{"formula": "SrNiAl2", "sg": "R-3m", "case": "(11-20) surface, 12.5 Å film", "xc": "DFT (PBEsol)", "vacuum work function [eV]": 3.58}
{"formula": "MgZnS2", "sg": "Pna21", "case": "O(S) (site 2 of 2), substituted fraction x = 1/16", "xc": "DFT (PBEsol)", "substitutional energy [eV]": -1.32}
{"formula": "Fe4Pt2Pd2Ni", "case": "(100) film, about 11 Å thick (on the ordered crystal's own axes)", "xc": "DFT (r2SCAN)", "vacuum work function [eV]": 4.44}
{"formula": "Pb4Sn4S2TeSe5", "sg": "Pm", "xc": "vdW-DF3-opt1", "volume [Å³ per atom]": 27.7}